Simulation summary

When Lu_Hf in o-hafnium oxide (No. 29) (charge 0, spin 1/2, about C1 symmetry, nucleus: Hf with 7 O at 2.03 to 2.21 Å, 2.18 Å from the atom with the most spin) is calculated with PBEsol on HSE06 geometries (remark: a lower, rearranged state exists; the defect's images may have set the spin's place; the electron may be partly the host's own; the isotropic part lacks core polarization), the isotropic hyperfine coupling constant of ¹⁷⁷Hf is -16.7 MHz and the dipolar ¹⁷⁷Hf hyperfine coupling constant T (A∥ = a_iso + 2T) is 0.36 MHz.